formula & space group & case & theory & remark & result \\
\hline
amorphous Ga$_2$O$_3$ (a-Ga$_2$O$_3$) & - & Ga atom (bonded to 5 O; 2.14 Å from the defect) at an O vacancy (charge +2; the missing O was bonded to 3 Ga; nearest metals Ga at 1.8 Å, Ga at 2.1 Å, Ga at 2.4 Å, Ga at 2.8 Å and Ga at 3.3 Å) & r²SCAN & such values missed their lab check; a learned potential made the glass; the structure isn't a minimum in HSE06; includes a lasting rearrangement of the glass & C_Q(⁷¹Ga) 12.7 MHz; asymmetry parameter of the nuclear quadrupole interaction 0.45 \\
MgZnSe2 & P-4m2 & interstitial Pt, an ordered alloy, with the pure elements as reservoirs & r2SCAN+rVV10 with HSE06 band edges & a lower state may be missing; not checked against measurements & defect formation energy with E$_F$ halfway between the VBM and CBM 1.78 eV; stable charge state q at midgap E$_F$ 0.00 e \\
Ga-Zn-O in the amorphous phase (Ga:Zn at. ratio 1:2) & - & O atom (bonded to 4 Zn at 1.90 to 1.98 Å), defect-free, melt-quenched sample 7 & r2SCAN with semicore states & such values missed their lab check; a learned potential made the glass & ¹⁷O quadrupole coupling constant (C_Q) 1.87 MHz \\
extra carbon atom in an interstitial position near the SiO$_2$/SiC(1$\bar{1}$00) boundary (4H polytype) & - & in amorphous SiO$_2$, 5.1 Å from interface 2, coordinated by 1 O and 1 Si in charge state +2 and by 1 O and 2 Si in charge state -2 & r²SCAN & one site in one model; includes a wider rearrangement of the stack; the defect moves or rebonds away from this site; not converged with the cell's size; the same calculation in HSE06 missed its lab check & +2/0 CTL referenced to the 4H-SiC VBM 0.72 eV \\
In-Ga-O in the amorphous phase (In:Ga at. ratio 2:1) & - & O atom (bonded to 2 In and 2 Ga; to 3 In and 2 Ga without the defect; 3.50 Å from the defect) at an O vacancy holding one H (charge +1; as H on metal; the missing O was bonded to 2 In and 2 Ga; nearest metals Ga at 1.8 Å, Ga at 2.6 Å, In at 2.7 Å, Ga at 3.5 Å and Ga at 3.5 Å) & r²SCAN & such values missed their lab check; a learned potential made the glass; includes a lasting rearrangement of the glass & ¹⁷O quadrupole coupling constant (C_Q) -3.78 MHz; asymmetry parameter of the nuclear quadrupole interaction 0.82 \\
amorphous Ga-Zn oxide (Ga:Zn = 1:1) & - & O atom (bonded to 1 Ga and 3 Zn; 3.48 Å from the defect) at interstitial H (charge -1; as H on metal; nearest metals Zn at 1.6 Å, Zn at 2.0 Å, Zn at 3.2 Å, Ga at 3.2 Å and Zn at 3.5 Å) & HSE06 on r2SCAN geometries & such values missed their lab check; a learned potential made the glass; usually not the lowest form at this charge & ¹⁷O quadrupole coupling constant (C_Q) -2.50 MHz \\
product complex of the gas-phase ligand exchange MoO2(acac)2 + BCl3 → MoO2(acac)Cl + BCl2OC(CH3)(CHC(CH3)(O)) & - & singlet; acac: acetylacetonate & ωB97M-V//ωB97X-D3(BJ) & not checked against measurements & enthalpy at 298 K with respect to the infinitely separated reactants -146.5 kJ mol⁻¹ \\
an extra Nb atom in amorphous Ir45Ta55 & - & relaxed from the largest voids, mean over sites & r²SCAN & a learned potential made the glass & Bader charge of Nb at its equilibrium site 0.73 e; atoms-in-molecules (AIM) volume of Nb at its stable site 14.6 Å³; magnetic moment of Nb at rest (not at a saddle point) 0 μB; distance from Nb to its nearest neighbor at rest 2.55 Å \\
SiH$_3$SiH$_2$ adsorbed on Mo(321) with an Si precoverage of 5.4 nm⁻² & - & in-plane cell area 1.11 nm² & rev-vdW-DF2 & a bond is so stretched that an adsorbate may be little more than its pieces & d(Si_ads–Mo_surf), shortest 2.53 Å; d(H_ads–Mo_surf), shortest 1.86 Å; largest Si-H bond length inside the adsorbate 1.68 Å \\
β-N$_4$Si$_3$ & - & $\mathrm{Si_{N}}$–$\mathrm{B_{Si}}$ center, charge +1, spin 1/2, on the N site with 3 Si at a mean 1.73 Å, about C1 symmetry, nucleus: N with 1 B at 1.51 Å and 2 Si at 1.74 to 1.75 Å, 2.78 Å from the atom with the most spin & PBEsol on HSE06 geometries & - & isotropic hyperfine parameter A$_{iso}$ of ¹⁴N 23.4 MHz; axial part b of the ¹⁴N hyperfine interaction (A∥ = a$_{iso}$ + 2b) 6.05 MHz; ¹⁴N quadrupole coupling constant e²qQ/h -1.71 MHz; spin density integrated over the atom's Voronoi cell 0.123 electrons \\
amorphous In-Ga oxide (In:Ga = 1:2) & - & Ga atom (bonded to 4 O; 2.37 Å from the defect) at an O vacancy (charge +2; the missing O was bonded to 3 Ga; nearest metals Ga at 1.9 Å, Ga at 2.1 Å, Ga at 2.4 Å, Ga at 3.1 Å and In at 3.3 Å) & HSE06 on r2SCAN geometries & such values missed their lab check; a learned potential made the glass & C_Q(⁷¹Ga) 28.5 MHz \\
InGaZnO$_4$ (indium gallium zinc oxide) & P2/m & $\mathrm{Vac_{In}}$–$\mathrm{Mg_{Zn}}$ center, cation-ordered structure, In site coordinated by 6 O, average distance 2.19 Å, total magnetic moment 1 μB for q = -2 and 0 μB for q = -3 & HISS & the same atoms are lower as another defect; the pair isn't bound at some charges; such barriers missed their lab check, and real ones can be far lower & classical electron capture barrier at charge -2 from the configuration coordinate diagram 0.04 eV; Marcus-theory energy barrier to electron capture, initial charge -2 0.05 eV; E$_b$ (Marcus), hole capture, q = -3 0.11 eV \\